DFT results

formula & case & method & remark & result \\
\hline
clean RuAl(110) slab & surface Ru atom (bonded to H, 6 Al and 4 Ru, and to Si of the adsorbate; 0.1 Å above the adsorbate-free surface's top heavy atom; one of 4 alike) beside reacted Si2H6 (split into 2 × SiH (on Ru) and 4 × H (on Ru)), surface coverage 1.00 nm⁻² & r2SCAN+rVV10 & other products may be lower & bond length Ru-H 1.76 Å; shortest bond length Ru-Al 2.55 Å; longest bond length Ru-Al 2.66 Å; shortest bond length Ru-Ru 2.96 Å; longest bond length Ru-Ru 3.04 Å; bond length Ru-Si (to the adsorbate) 2.26 Å \\
monoclinic zirconium(IV) oxide & Mg-on-Zr substitution, charge -1, spin 1/2, about C1 symmetry, nucleus: O with 3 Zr at 2.05 to 2.20 Å, 2.71 Å from the atom with the most spin & DFT-HSE06 & this charge is never the stable one & principal ¹⁷O hyperfine value (smallest in size) -2.11 MHz; principal ¹⁷O hyperfine value (middle in size) -2.49 MHz; principal ¹⁷O hyperfine value (largest in size) -27.3 MHz; core-polarization part of the isotropic ¹⁷O hyperfine coupling 6.92 MHz \\
monoclinic gallium sesquioxide & Ga interstitial, charge +2, spin 1/2, about Cs symmetry, nucleus: O with 3 Ga at 1.84 to 1.94 Å, 4.53 Å from the atom with the most spin, mean of 2 alike & r2SCAN on HSE06 geometries & this charge is never the stable one; in a test radical the isotropic part was over 25% off the all-electron value & isotropic ¹⁷O hyperfine coupling a -5.43 MHz; axial ¹⁷O hyperfine coupling b (A∥ = a + 2b) -0.30 MHz \\
amorphous hydrogenated silicon carbonitride (a-SiCN:H) containing 39 at.% hydrogen (Si$_{36}$N$_{22}$C$_{28}$H$_{54}$ model) & reaction Si-C + NH3 → Si-NH2 + H-C of one molecule with one Si-C bond, attack at the Si of one SiN1C3 unit, 1.9 Å bond taken as typical, leaving C attached to 1 H and 3 Si at 104°, 110° and 121° to this bond & rev-vdW-DF2 on r2SCAN+rVV10 geometries & not checked against measurements; the glass is a bond-switching model & energy of the molecule beside the bond before it reacts (relative to the free gas and the empty glass) 0.15 eV \\